DFT results

Calculations on the yttrium zirconium nitride Y$_5$Zr$_3$N$_8$ (R$\bar{3}$m) with DFT-r2SCAN yield a magnetic moment of 0.00 μB/atom.

Calculations on the (102) surface plane of Mg$_8$Ga$_{15}$AlSi$_8$As$_{32}$ (I$\bar{4}$) with DFT-r2SCAN yield a surface energy of 0.73 J/m2.

With DFT-r2SCAN, we obtain for the (001) surface plane of cesium sodium selenide CsNaSe (P4/nmm) an ionization potential of 2.75 eV.

Calculations on the (001) surface of Ti4NiC2 (I4/mmm) with DFT-r2SCAN yield a surface energy of 2.25 J/m2.